DFT results

compound & system & method & remark & result \\
\hline
α-quartz SiO2(0001) with 9.7 geminal silanols per nm² & etch step (*O)2SiF(OH) + H2O(g) → (*O)SiF(OH)2 + *OH (H2O breaking the Si-O back bond), 1.44 nm² cell & r²SCAN+rVV10 & not checked against measurements & reactant adsorption energy before reaction (negative means binding) -0.57 eV; energy of reaction, separated reactants to product -0.12 eV; ΔE_rxn (separated reactants → product, most favourable site found) -0.21 eV \\
(NH2 + H)/Si(100)-(2×1) (one pair on each dimer, every NH2 on the same side of the row) & etch step (*Si)2(*SiH)Si(NH2) + HF(g) → (*Si)2(*SiH)SiF + NH3(g) (HF replacing NH2), 1.18 nm² cell & r²SCAN+rVV10 & not checked against measurements & E_ads of the reactant (negative if bound) -0.80 eV; net energy change from isolated reactants to isolated products -0.84 eV; reaction energy ΔE_r (free reactants to adsorbed products, desorption excluded) -1.19 eV; desorption energy of the gas-phase product 0.35 eV \\
β-phase Si3N4 (0001) surface functionalized with OH at 6.0 groups/nm² and NH at 6.0 groups/nm² & etch step (*N)2SiF2 + H2O(g) → (*N)SiF2(OH) + *NH (H2O breaking the Si-N back bond; once the site has reacted with 1 HF; the site also has a dative bond to *NH2), 1.50 nm² cell & HSE06-D3(BJ)//r²SCAN+rVV10 & not checked against measurements; the surface is metastable, as it has a lower form & E_ads of the reactant (negative if bound) -0.78 eV; relative energy of the product (separated reactants = 0) 0.05 eV \\
Cl/Si0.5Ge0.5(100)-(2×1) at a coverage of one Cl on each dimer atom & etch step (*GeCl)(*Si)2SiCl + HCl(g) → (*Si)2SiCl2 + *GeHCl (HCl breaking the Si-Ge dimer bond), at the Si that starts bonded to Cl at 2.05, Si at 2.34, Si at 2.36 and Ge at 2.47 Å, whose 2.47 Å bond breaks, 1.22 nm² cell & HSE06-D3(BJ)//r²SCAN+rVV10 with a ωB97M-V cluster correction & not checked against measurements; one random arrangement of the alloy & E_ads of the reactant (negative if bound) -0.16 eV; relative energy of the product (separated reactants = 0) -0.16 eV \\